Q: What does DFT-LDA give for TaSnSSe₃ (Pm, #6)?
A: The calculated VBM–CBM gap is 0.00 eV.

Task: estimate the HSE06 hybrid DFT result for a ScHfTaO₆(1 0 0) slab (P4₂nm, #102) (4.8-Å-thick slab).
Answer: calculated VBM–CBM gap 5.62 eV

Task: estimate the HSE06 hybrid DFT result for the (110) surface of In2PSb (Amm2) (6.4 Å film).
Answer: calculated VBM–CBM gap 0.00 eV

Task: estimate the HSE06+D3(BJ) result for a nanosheet of TiVSn₂S₈ (P2/m, #10) (1 ML) (remark: doubtful).
Answer: calculated VBM–CBM gap 0.86 eV

Task: estimate the HSE06 hybrid DFT result for SrRuAgP (P4/nmm, #129).
Answer: calculated VBM–CBM gap 0.00 eV

Task: estimate the DSH result for Cd3ZnTe4 (I-42m).
Answer: calculated VBM–CBM gap 1.93 eV

Task: estimate the r2SCAN+D3(BJ) result for a nanosheet of ordered CuS₀.₅Te₀.₅ (P4mm, #99) (thickness of 2 layers).
Answer: calculated VBM–CBM gap 0.00 eV

Task: estimate the HSE06 hybrid DFT result for a PdTe₅(1 0 0) slab (P2/m, #10) (10.2-Å-thick slab).
Answer: calculated VBM–CBM gap 0.00 eV

Q: What does sX-LDA give for an In₂Al₂P₃As(112̄0) slab (P3m1, #156) (10.1-Å-thick slab)?
A: The calculated VBM–CBM gap is 1.89 eV.

Q: What does MS0 give for a MgZn₂Te₃(1 0 0) slab (I4̄m2, #119) (4.4-Å-thick slab)?
A: The calculated VBM–CBM gap is 2.58 eV.

Task: estimate the r2SCAN meta-GGA result for CaScCuSe₃ (P2₁/m, #11).
Answer: calculated VBM–CBM gap 0.58 eV

Task: estimate the HSE06 hybrid DFT result for a LaBi₂Sb₂(0 0 1) slab (Cmcm, #63) (4.7-Å-thick slab).
Answer: calculated VBM–CBM gap 0.00 eV

Task: estimate the r2SCAN+D4 result for In3Ga3P2As4 (Pm).
Answer: calculated VBM–CBM gap 0.64 eV

Task: estimate the HSE06 hybrid DFT result for a Sc₄RhPd₂Ag(101̄0) slab (R3̄m, #166) (5.3-Å-thick slab).
Answer: calculated VBM–CBM gap 0.00 eV

Q: What does DFT (PBEsol) give for RuPtNi₂Al₂ (P4mm, #99)?
A: The calculated VBM–CBM gap is 0.00 eV.

Task: estimate the DFT-LDA result for a BaSrPtGe(112̄0) slab (R3m, #160) (11.0-Å-thick slab).
Answer: calculated VBM–CBM gap 0.00 eV

Q: What does HSE06 hybrid DFT give for Cs₂AuH₅ (I4mm, #107)?
A: The calculated VBM–CBM gap is 2.33 eV.

Q: What does GW (G0W0@r2SCAN) give for the (111) surface of Mg2C (Fm-3m) (12.5 Å film)?
A: The calculated VBM–CBM gap is 1.66 eV.

Task: estimate the HISS result for a Cs₂SnBrI₃(1 0 0) slab (Immm, #71) (11.5-Å-thick slab).
Answer: calculated VBM–CBM gap 2.00 eV

Task: estimate the r2SCANh result for Cd₂SnSe₄ (Fmm2, #42).
Answer: calculated VBM–CBM gap 2.11 eV

Q: What does HSE06 hybrid DFT give for the (110) surface of RbHgF2Br (P21/m) (3.9 Å film)?
A: The calculated VBM–CBM gap is 4.48 eV.

Task: estimate the rVV10 result for a nanosheet of Nb₃TeCl₇ (P3̄m1, #164) (1 ML).
Answer: calculated VBM–CBM gap 0.76 eV

Q: What does HSE06 hybrid DFT give for the (110) surface of Ag7Cu3 (P4mm) (6.0 Å film)?
A: The calculated VBM–CBM gap is 0.00 eV.

Q: What does r2SCAN meta-GGA give for TiAl₂Cu₂ (R3̄m, #166)?
A: The calculated VBM–CBM gap is 0.00 eV.